## trigonal Ag1 Pd2 Sn2 (space group P-3m1)
AM05 results
mean atomic volume: 19.2 A^3/atom

## rhombohedral P3 Rb1 Zn4 (space group R-3m)
DFT-r2SCAN results
mh* (harmonic average over directions): 0.253 mₑ